Calculated properties

At the PBEsol level, the (0001) surface plane of hexagonal Zr3Ta2BeGa3 (space group #193) shows a workfunction of 3.89 eV.

According to r2SCAN, the (100) surface plane of NaCl-type TmP has a workfunction of 4.16 eV.

At the r2SCAN level, the (411) surface of Sm2Ge2O7 (space group Fd-3m) shows a workfunction of 5.82 eV.

According to r²SCAN+rVV10, the (10-11) surface plane of rhombohedral SrSn2Bi (space group #166) has a workfunction of 3.22 eV.